Crystal & Method & Remark & Result \\
\hline
elementary step *Al(CH$_3$)$_2$ + *MoO$_2$Cl$_2$ → *Al(CH$_3$)$_2$Cl + *MoO$_2$Cl on the Mo(111) surface & harmonic transition-state theory on rev-vdW-DF2 & this method missed its lab check on barriers; a lower minimum lies just before the saddle & log10 k$_{fwd}$ (s⁻¹ per site, unit coverages) at 200 °C 12.6; log10 k$_{fwd}$ (s⁻¹ per site, unit coverages) at 300 °C 12.5; log10 k$_{fwd}$ (s⁻¹ per site, unit coverages) at 400 °C 12.5 \\
CHNH* → HCN* + H* on Ru(0001) & harmonic transition-state theory on r2SCAN+rVV10//rev-vdW-DF2 & the same calculation in rev-vdW-DF2 missed its lab check on barriers & log10(k$_f$/s⁻¹) at 200 °C 1.3; log10(k$_f$/s⁻¹) at 300 °C 3.4; log10(k$_f$/s⁻¹) at 400 °C 5.0; log10 of the site-normalized backward rate constant in s⁻¹ at unit coverages, 300 °C 0.5 \\